DFT results

## amorphous InGaZnO4, O atom (bonded to 2 In and 1 Zn; to 2 In, 1 Ga and 1 Zn without the defect; 3.66 Å from the defect) at interstitial H (charge -1; as a hydroxyl; nearest metals Ga at 2.4 Å, In at 2.6 Å, Ga at 2.7 Å, Zn at 2.8 Å and In at 3.3 Å)
r²SCAN results
remark: not checked against measurements; a learned potential made the glass; it may ionize in a larger cell; metals trap two of the electrons, and in HSE06 such forms are almost never as stable as charge +1; without the cell's charged background, about 0.2 eV higher per unit of positive charge; with the core hole its sign may differ
O 1s binding energy shift in the initial-state approximation, relative to the O mean in the pristine film: -0.29 eV
initial-state O 1s core-level shift (CLS) from the same atom's binding energy in the pristine structure: -0.28 eV

## alpha-quartz silica, Pd on the Si site (Pd_Si), net spin 1 μB at charge -1 and 0 μB at charge -2, in a metastable form at charge -1
HSE results
remark: a lower state was found; such values missed their lab check
Franck–Condon energy E_FC in final charge state -1, from the ground-state geometry of initial charge state -2: 1.18 eV
Huang–Rhys factor for lattice relaxation after the charge-state change -2 → -1, evaluated in charge state -1: 46
effective vibrational energy ħΩ of the charge -1 state along the -1/-2 configuration coordinate: 19 meV
Franck–Condon energy E_FC in final charge state -2, from the ground-state geometry of initial charge state -1: 1.20 eV
Huang–Rhys factor for lattice relaxation after the charge-state change -1 → -2, evaluated in charge state -2: 38
effective vibrational energy ħΩ of the charge -2 state along the -1/-2 configuration coordinate: 25 meV